Computed values

Compound; Symmetry; Case; Functional; Depth of empty surface states below the conduction band minimum [eV]; Direction-averaged surface stress (tensile positive) [N/m]
Na2ZnS2; Ibam; (110) surface, ending in Na over S; r²SCAN; 0.19; 0.2
cubic Ag₃TaTe₄; P4̄3m; (1 1 0) face, terminated by a half-occupied layer of Ag₂Te₂, with AgTaTe₂ beneath; r²SCAN+rVV10; 0.10; 0.2
gillespite-type CaCrSi₄O₁₀; -; (0 0 1) face, terminated by a half-occupied layer of Ca, with CrO₄ beneath; r²SCAN+U; 0.20; -1.6
orthorhombic La₃SiN₄F; Pnma; (0 1 1) face, F-terminated, with La beneath; r²SCAN; 0.39; 0.5
Ba2CoSi2O7; P-421m; (100) surface, ending in O over Ba; r²SCAN+U; 0.98; 0.8
monoclinic Mg₅CrS₆; C2/m; (1 0 1̄) face, S-terminated, with Mg₅CrS₄ beneath; r²SCAN; 0.32; 2.2
antifluorite Rb₂O; -; (1 1 0) face, Rb₂O-terminated, with Rb₂O beneath; r²SCAN+rVV10; 0.57; 0.5
orthorhombic MoO₃; Cmcm; (1 1 0) face, O-terminated, with Mo beneath; r²SCAN; 0.20; 2.0
monoclinic ZnGeAsP; Cc; (0 1 0) face, ZnGeAsP-terminated, with ZnGeAsP beneath; r²SCAN; 0.54; 0.7
orthorhombic Cr₂SiO₄; Fddd; (0 0 1) face, terminated by 2 O, with Cr₂Si beneath; r²SCAN+U; 0.41; 1.8
cubic Hf₃N₄; I4̄3d; (1 1 0) face, terminated by a half-occupied layer of Hf, with HfN beneath; r²SCAN; 0.37; -2.6
rhombohedral MoF₃; R3̄c; (011̄2) face, terminated by a half-occupied layer of F, with F and Mo beneath; r²SCAN+U; 0.28; 1.4
monoclinic Re₃S₄Br; P2₁/c; (0 1 0) face, S-terminated, with S and ReBr beneath; r²SCAN; 0.38; 0.1
rhombohedral AgBiS₂; R3̄m; (0001) face, terminated by a half-occupied layer of Ag, with S beneath; r²SCAN; 0.10; -0.7
monoclinic LaMo₂SbO₉; C2/c; (1 0 1̄) face, Sb-terminated, with a half-occupied layer of O, O, O, Mo, a half-occupied layer of O and MoO beneath; r²SCAN; 0.12; 0.3
InAlP2; P-4m2; (112) surface, ending in P over InAl; r²SCAN; 0.36; 0.5
orthorhombic Sr₄(CN₂)N₂; Pnma; (0 0 1) face, Sr-terminated, with Sr and N beneath; r²SCAN; 1.37; 0.7
orthorhombic La₂SiO₄Se; Pbcm; (0 0 1) face, terminated by a half-occupied layer of LaSe, with O beneath; r²SCAN; 0.15; 1.0
Mg3SeS2; Immm; (010) surface, ending in Mg3SeS2 over Mg3SeS2; r²SCAN; 0.20; 1.6
LiBiF4; I41/a; (101) surface, ending in F over Li; r²SCAN; 0.44; -0.2
zavaritskite (BiOF); -; (1 0 0) face, BiOF-terminated, with BiOF beneath; r²SCAN; 0.42; 0.9
YAl3N4; Cm; (010) surface, ending in YAl3N4 over YAl3N4; r²SCAN; 0.72; 0.3
laurionite (Pb(OH)Cl); -; (1 0 1) face, Cl-terminated, with H beneath; r²SCAN; 0.23; 0.4
wurtzite AlP; P63mc; (10-10) surface, ending in AlP over AlP; r²SCAN; 0.15; 0.5